Q: What does CHGNet 0.3.0 (machine-learned potential) give for Mn2NiO3 [P-3m1]?
A: The volume is 10.7 Å³ per atom.